Calculated properties

[r2SCAN+U] Cu2RhO2(SeO4) in C2/c: mean Bader charge (Cu) = 1.04 e, mean Bader charge (Rh) = 1.55 e, mean Bader charge (Se) = 2.41 e, mean Bader charge (O) = -1.01 e
[r2SCAN+rVV10] FrRbAs3 in Fmmm: mean Bader charge (Fr) = 0.75 e, mean Bader charge (Rb) = 0.77 e, mean Bader charge (As) = -0.51 e
[r2SCAN+U+rVV10] MnZrF6 in C2/m: mean Bader charge (Mn) = 1.68 e, mean Bader charge (Zr) = 2.89 e, mean Bader charge (F) = -0.76 e
[r2SCAN meta-GGA] Co₉Nb₂Y in R-3m: mean Bader charge (Y) = 1.64 e, mean Bader charge (Nb) = 0.93 e, mean Bader charge (Co) = -0.39 e
[r2SCAN meta-GGA] HfPt₆V in P4/mmm: mean Bader charge (Hf) = 2.00 e, mean Bader charge (V) = 1.41 e, mean Bader charge (Pt) = -0.57 e
[r2SCAN meta-GGA] Mn₄NbV in F-43m: mean Bader charge (Nb) = 0.72 e, mean Bader charge (V) = 0.77 e, mean Bader charge (Mn) = -0.37 e
[r2SCAN meta-GGA] Au₄Ir₃La₈Ni in R-3m: mean Bader charge (La) = 1.45 e, mean Bader charge (Ni) = -1.36 e, mean Bader charge (Ir) = -1.82 e, mean Bader charge (Au) = -1.20 e
[r2SCAN meta-GGA] AgAuPd₂ in I4/mmm: mean Bader charge (Pd) = -0.02 e, mean Bader charge (Ag) = 0.23 e, mean Bader charge (Au) = -0.18 e